Simulation summary

With HSE06, we obtain for a B self-interstitial (B_i) in cubic BN (charge 0, spin 1/2, about C2v symmetry, nucleus: B with 4 N at 1.54 to 1.58 Å, 2.43 Å from the atom with the most spin, mean of 2 alike) (remark: in a test radical the isotropic part was over 25% off the all-electron value) a ¹¹B Fermi contact term A_iso of 3.50 MHz and an A_dip(¹¹B) (A∥ = A_iso + 2A_dip) of 1.07 MHz.

With PBEsol on HSE06 geometries, we obtain for the Al-B pair (Al_Si–B_Si) in α-quartz SiO2 (P3221) (charge -1, spin 1/2, about C1 symmetry, nucleus: B with 4 O at 1.43 to 1.53 Å, part of the defect, 1.53 Å from the atom with the most spin) (remark: HSE06, which gave the structure, may spread the hole too far) a ¹¹B Fermi contact term A_iso of -14.5 MHz, an A_dip(¹¹B) (A∥ = A_iso + 2A_dip) of 2.22 MHz, a ¹¹B nuclear quadrupole coupling eQV_zz/h of 0.62 MHz and a site spin magnetisation (Voronoi-cell integration) of -0.012 electrons.